First-principles data

Zn and Ti co-doped wurtzite GaN (8.33% and 8.33% of cation sites, respectively) ((0001) film at -2% biaxial strain, one quasi-random Ga40Zn4Ti4N48 cell) was studied in r²SCAN+rVV10, where its average QTAIM atomic charge of Ti equals 2.04 e.